{"compound": "Si(100)-(2×1), with one H on each dimer atom", "system": "band of the antisymmetric N-C stretch of CH3 bonded to N (mixed with the rock of CH3 bonded to N; one mode per cell) at the reacting site after the step Si-H* + Mo(NtBu)2(NMe2)2 → Si-Mo(NtBu)2(NMe2)* + HNMe2, 1.2 nm² cell", "method": "GGA-PBEsol", "remark": "not checked against measurements; the product may have lower forms; rough, from few k-points", "in-plane infrared intensity Ix + Iy per cell [km/mol]": 0.1}
{"compound": "α-cristobalite SiO2(101) with 4.9 single silanols per nm²", "system": "band of the bend of CH bonded to two C and Hf (mixed with the C-C stretch of CH bonded to two C and Hf; the 3rd highest in wavenumber of 6 such; 4 modes per cell) at the reacting site after the step O-H* + HfCp2Me2 → O-Hf(C5H5)2Me* + CH4, 1.6 nm² cell", "method": "rev-vdW-DF2", "remark": "not checked against measurements; the product may have lower forms", "infrared intensity per cell for polarization perpendicular to the surface [km/mol]": 6.2}
{"compound": "β-Si3N4(0001) surface terminated with 6.0 NH2 and 6.0 NH per nm²", "system": "band of the antisymmetric Si-Cl stretch of Cl bonded to Si (mixed with the symmetric Si-N stretch of NH bonded to two Si; 2 modes per cell) at the reacting site after the step N-H* + SiCl4 → N-SiCl3* + HCl, 1.5 nm² per periodic cell", "method": "GGA-PBEsol", "remark": "not checked against measurements; the product may have lower forms; less sure, as it couples to atoms that were held", "infrared intensity per cell for polarization perpendicular to the surface [km/mol]": 3.1}
{"compound": "bare Ru(0001)", "system": "band of the symmetric C-H stretch of CH3 bonded to C (2 modes per cell) at the reacting site after the step ZnEt* → Zn* + Et* (earlier: ZnEt2 dissociates at its bond to Et), 1.0 nm² cell", "method": "GGA-PBEsol", "remark": "not checked against measurements; the product may have lower forms", "infrared intensity per cell for polarization perpendicular to the surface [km/mol]": 33}